Calculated properties

When Li4CuZnSnSb (R3m) (temperature: 300) is calculated with Boltzmann equation in PET-MAD, on a structure that the potential relaxed and DFT didn't, the off-diagonal fraction κOD/κL at 300 K (phonon Boltzmann transport, MLFF) is 7.19 %, the MLIP-BTE ratio of four-phonon to total scattering for heat-conducting modes at T = 300 K is 19.6 %, the MLIP-BTE mean free path Λ50 at 50% thermal conductivity accumulation at 300 K is 13.0 nm, the κ_lat (a axis, 300 K, MLIP-BTE) is 3.33 W/(m K), the κL along b at 300 K (BTE, MLIP) is 3.33 W/(m K) and the lattice thermal conductivity κL in the c direction at 300 K from the phonon BTE with a machine learning interatomic potential is 3.38 W/(m K).

When Cu4Pt3O8 (R-3m) (temperature: 600, bands: hse06, carriers: holes, doping: 19) is calculated with AMSET without the carriers' screening of phonons (r2SCAN's bands fitted to HSE06's, with spin-orbit coupling), the S (AMSET, p = 10¹⁹ cm⁻³, T = 600 K) is 526 μV/K, the AMSET power factor S²σ at optimal hole doping at 600 K is 5.9 μW/(cm K²), the AMSET best-axis power factor S²σ at optimal hole doping at 600 K is 7.0 μW/(cm K²), the AMSET peak σS² along the most favorable axis divided by σS² along the least favorable axis at equal p-type doping and 600 K is 1.9 and the figure of merit zT at 600 K and optimal hole doping, using an assumed value of κl is 0.28.

We ran r²SCAN on Ba2WO5 (I4cm) and found that its volume per atom is 18.0 Å³/atom.

When Co4Ni3Cu (P-6m2) is calculated with r²SCAN, the heat of formation is 0.05 eV per atom.

When Ca4FeO5 (C2/m) is calculated with r2SCAN+U, the bulk modulus K is 123 GPa.

We ran r2SCAN+rVV10 on Ba3Sb2As2 (Fdd2) and found that its magnetic moment is 0.00 Bohr magnetons per atom.

We ran r²SCAN on BiPt5Se3 (Pc) and found that its shear modulus of elasticity is 41 GPa and its modulus of elasticity is 111 GPa.

When TeSe4 (Cc) is calculated with r2SCAN+D4, the wavenumber of the softest optical phonon is 31 cm^-1, the highest zone-centre vibrational frequency including the LO shift is 283 cm^-1, the summed width of the hyperbolic frequency windows is 64 cm^-1 and the lowest polar phonon frequency is 31 cm^-1.

We ran r²SCAN on SmEr9Bi2Pt2Sn7Ge2SiO42 (C2/m) (remark: 4f levels left out) and found that its calculated bandgap is 3.23 eV.

When Pb2TiVO6 (Ima2) is calculated with r2SCAN+U, the volume per atom is 13.5 Å³/atom.

When W2OsC (R-3m) is calculated with GGA-PBEsol, the bulk modulus K is 354 GPa.

We ran HSE on GaAlF6 (R32) and found that its calculated bandgap is 8.67 eV.

When TiPdPb (Fmm2) is calculated with r²SCAN, the heat of formation is -0.34 eV per atom.

When Hf2Zr2CuAu (P4/mmm) is calculated with r²SCAN, the magnetic moment is 0.00 Bohr magnetons per atom.

We ran r²SCAN on CaSb2O4 (P42/mbc) and found that its magnetic moment is 0.00 Bohr magnetons per atom.

We ran r²SCAN on HfMnFe2Co4 (P4/mmm) and found that its heat of formation is -0.27 eV per atom.